According to r2SCAN, a (110) slab of Rh5Pt3 intermetallic (P4/mmm) (7.7 Å thick) (remark: doubtful) has a density of states within about 0.2 eV of the Fermi energy of 1.578 states/eV per atom.